Simulation summary

Within r2SCAN meta-GGA, TiGeSi (space group Cmcm) (face: (0 1 0), rich: Ge) is found to have a surface energy of the most stable (010) termination in the Ge-rich limit of 1.16 J/m2.